compound; symmetry; system; functional; density of states within about 0.2 eV of the Fermi energy [states/eV per atom]
SbB3N4; Imm2; at 3 GPa; rVV10; 0.210
Ir4GeSi; #187; -; AM05; 0.516
CoAuSn8; #21; -; optB86b-vdW; 0.443
Hf4ZrN5; #166; -; LAK; 0.292